Within rev-vdW-DF2, SbTaSe4 (P-6m2) is found to have a V/N of 24.8 Å3/atom. Cd1 Mg1 O4 Zn2 (P3m1) (P3m1 configuration, 30% heteroatomic pairs) was studied in DFT-PBEsol, where its calculated electronic band gap equals 0.41 eV. Within SCAN, Al2 Rh1 Ru1 (Fm-3m) (remark: doubtful: it includes the strain energy of another functional's geometry) is found to have a ΔEf of -1.15 eV per atom. Pd2 Pt1 Si4 Ti1 (Pm) was studied in PET-OMAD-S (machine-learned potential), where its bulk modulus B equals 146 GPa. As1 Ga3 In2 P4 (Imm2) ((010) plane strained biaxially by +1.6%, remaining dimensions unchanged) was studied in revPBE, where its calculated electronic band gap equals 0.59 eV. An atomically thin sheet of Mo2 S1 Se3 (uniaxial strain of +2% in the sheet plane, transverse to the shortest primitive vector) was studied in PET-MAD-S 1.6 (machine-learned potential), where its energy difference ΔE with respect to the unstrained lattice equals 3.899 meV per atom and its in-plane uniaxial stress (+ tensile, − compressive) equals 1.996 N/m. Ga1 In2 P3 (P3m1) (ε_biax = +0.5% in the (0001) plane) was studied in DFT-PBEsol, where its lattice parameter a equals 4.073 angstrom, its c equals 9.932 angstrom, its crystallographic density Dx equals 4.566 g/cm^3, its mean nearest-neighbor separation equals 2.452 angstrom, its smallest first-neighbour distance of phosphorus equals 2.352 angstrom and its longest center-to-vertex distance in the P coordination polyhedron equals 2.548 angstrom. Within PBE+U, C6 Co2 Eu5 (R-3m) is found to have a V/N of 17.6 Å3/atom.